[HSE06, on the structure from r2SCAN, of the electrons alone, at long wavelengths] C2NaO6Sb (R-3, No. 148): birefringence Δn calculated with HSE06 = 0.386, n_HSE06 = 1.850
[HSE06, on the structure from r2SCAN, of the electrons alone, at long wavelengths] TeO2 (Fdd2): birefringence Δn calculated with HSE06 = 0.430, n_HSE06 = 2.052 [experiment: TeO2 (P41212): refractive index = 2.35; TeO2 (tellurite, Pbca): size of the birefringence = 0.35 (single crystal, at 671 nm)]